Calculations on Sb(Se) (next to 2 Ba, 1 Ca and 3 Sr) in BaSr2CaSe4 (barium strontium calcium selenide) (P2/m) (1-in-16 replacement) with DD-RSH-CAM yield a total magnetic moment per cell of 1 μB and a maximum local spin moment of 0.504 μB.
With DFT (r2SCAN), we obtain for Be(B) in K2LiBO3 (C2) (1-in-4 replacement) a total magnetic moment per cell of 1 μB and a maximum local spin moment of 0.459 μB.
Calculations on a neutral Sn-on-Se antisite (7-fold site) in Cs2SrSn2Se4 (C2/m) (27-atom cell) with r2SCAN+D3(BJ)-ATM yield a total magnetic moment per cell of 2 μB and a maximum local spin moment of 0.641 μB.
Calculations on Ni substituting for Hf in cubic Hf3N4 (I-43d) (1 in 12) with r2SCAN+rVV10 (remark: doubtful: the moment doesn't fit the electron count, so bands are partly filled on this k-mesh) yield a total magnetic moment per cell of 1.217 μB and a maximum local spin moment of 1.016 μB.
With DFT (LDA), we obtain for Co(Zr) in cubic barium zirconium oxide (Pm-3m) (1-in-8 replacement) (remark: doubtful) a total magnetic moment per cell of 1 μB and a maximum local spin moment of 0.736 μB.
With DFT (r2SCAN), we obtain for a neutral Al vacancy (site 5 of 7) in Al7P5As2 (R3m) (56-atom cell) (remark: doubtful: the moment doesn't fit the electron count, so bands are partly filled on this k-mesh) a total magnetic moment per cell of 1.222 μB and a maximum local spin moment of 0.386 μB.
Calculations on Mn substituting for Ni in wolframite-type NiMoO4 (P2/c) (1 in 4) with DFT (PBEsol) (remark: not the ground state; doubtful: the moment doesn't fit the electron count, so bands are partly filled on this k-mesh) yield a total magnetic moment per cell of 9.25 μB and a maximum local spin moment of 3.178 μB.
Calculations on Sn substituting for Al in Rb2NaAlH6 (Fm-3m) (1 in 4) with DFT (PBEsol) (remark: doubtful) yield a total magnetic moment per cell of 0.481 μB and a maximum local spin moment of 0.045 μB.
With DFT (PBEsol), we obtain for Bi(Si) (site 2 of 7) in 21R-carborundum (14.3% Bi doping) a total magnetic moment per cell of 0.995 μB and a maximum local spin moment of 0.413 μB.
With rev-vdW-DF2, we obtain for neutral V(I) in YHBrI (P-6m2) (supercell of 32 atoms) a total magnetic moment per cell of 1 μB and a maximum local spin moment of 0.147 μB.
With r2SCAN+D3(BJ), we obtain for Sn substituting for As in CsZnAs (C2/m) (1 in 12) (remark: doubtful) a total magnetic moment per cell of 0.333 μB and a maximum local spin moment of 0.066 μB.
With TM, we obtain for Ru(Bi) in SrBi2O6 (strontium bismuth oxide) (P-31m) (1-in-6 replacement) a total magnetic moment per cell of 3.001 μB and a maximum local spin moment of 1.790 μB.
With vdW-DF-C09, we obtain for Cu(Si) in pyrochlore indium pyrosilicate (1-in-8 replacement) a total magnetic moment per cell of 1 μB and a maximum local spin moment of 0.386 μB.
Calculations on Ge substituting for O in rock-salt CaO (Fm-3m) (1 in 27) with mTASK yield a total magnetic moment per cell of 2 μB and a maximum local spin moment of 0.803 μB.
Calculations on Ca(Ti) in rutile (titanium(IV) oxide) (1-in-16 replacement) with DFT (PBEsol) (remark: doubtful: the moment doesn't fit the electron count, so bands are partly filled on this k-mesh) yield a total magnetic moment per cell of 0.872 μB and a maximum local spin moment of 0.064 μB.
With DFT (PBEsol), we obtain for a neutral Sb vacancy (site 1 of 2) in GaAl5As4Sb2 (P3m1) (48-atom cell) (remark: doubtful: the moment doesn't fit the electron count, so bands are partly filled on this k-mesh) a total magnetic moment per cell of 0.786 μB and a maximum local spin moment of 0.087 μB.
Calculations on neutral V(Zr) (site 1 of 2) in HfZr3O8 (hafnium zirconium oxide) (C222) (supercell of 36 atoms) with r2SCAN+D3(BJ) yield a total magnetic moment per cell of 4 μB and a maximum local spin moment of 0.727 μB.
With HSEsol, we obtain for neutral V(Ni) (site 1 of 2) in Mg5CuNi2O8 (magnesium copper nickel oxide) (P4/mmm) (supercell of 32 atoms) a total magnetic moment per cell of 3.793 μB and a maximum local spin moment of 1.703 μB.
With DFT (PBEsol), we obtain for Cs(Ba) (8-fold site) in tribarium silicate (Ba3SiO5) (I4/mcm) (1-in-12 replacement) a total magnetic moment per cell of 1 μB and a maximum local spin moment of 0.287 μB.
Calculations on neutral V(Cl) (next to 1 Mg and 2 Mn) in a sheet of Mg2MnCl6 (magnesium manganese chloride) (supercell of 27 atoms) with vdW-DF yield a total magnetic moment per cell of 14 μB and a maximum local spin moment of 4.623 μB.
Calculations on Au(Si) in dimagnesium silicate (Mg2SiO4) (P-3m1) (1-in-6 replacement) with MGGAC yield a total magnetic moment per cell of 1.003 μB and a maximum local spin moment of 0.610 μB.
Calculations on Li(Fe) in iron diindium tetraselenide (FeIn2Se4) (I-42m) (1-in-5 replacement) with HSE12s yield a total magnetic moment per cell of 15 μB and a maximum local spin moment of 3.624 μB.
With PBEsol+D3(BJ), we obtain for neutral V(In) (next to 1 N) in In3GaN2As2 (Cm) (supercell of 48 atoms) (remark: doubtful) a total magnetic moment per cell of 0.249 μB and a maximum local spin moment of 0.071 μB.
With hybrid DFT (HSE06), we obtain for Sn(Ga) (next to 1 Ga and 3 Te) in a sheet of Ga2TeS (1-in-18 replacement) (remark: doubtful) a total magnetic moment per cell of 1 μB.